Calculated properties

Q: What does SOGGA give for La_Y in YRu2GeC (space group Cmcm) (with 25% lanthanum)?
A: The average DOS within approximately ±0.4 eV of the Fermi level is 0.605 states/eV per atom.

Q: What does r2SCAN+SOC give for SrZnSb2 (space group P4/nmm) (remark: doubtful)?
A: The average DOS within approximately ±0.4 eV of the Fermi level is 0.145 states/eV per atom.

Q: What does r2SCAN+D3(BJ) give for Ba3SnN (space group Pm-3m)?
A: The average DOS within approximately ±0.4 eV of the Fermi level is 1.168 states/eV per atom.

Q: What does LDA give for HfNiSi2 (space group P4/nmm)?
A: The average DOS within approximately ±0.4 eV of the Fermi level is 0.600 states/eV per atom.